Crystal	Symmetry	Theory	CB to CB+1 separation ΔE at the CBM k-point [eV]	Minimum splitting between the top two valence bands near the VBM [eV]	Hole effective mass in the lightest direction [mₑ]	Maximum eigenvalue of the hole effective-mass tensor [mₑ]	Depth of the highest opposite-spin valence state below the valence band maximum [eV]	Splitting between the top two valence bands at the VBM [eV]
Sr2NdRuO6	C2/m	r2SCAN+rVV10	0.45	0.08	3.19	6.87	0.00	0.24
orthorhombic Rb₂TiP₂	Ibam	r2SCAN	0.07	0.81	0.18	5.55	0.00	0.89
Zn2SiO4-III	Pnma	r2SCAN+rVV10	2.17	0.09	1.16	5.06	0.00	0.15
orthorhombic PbSbO₂Cl	Cmcm	r2SCAN+rVV10	0.60	1.13	0.71	4.80	0.00	1.49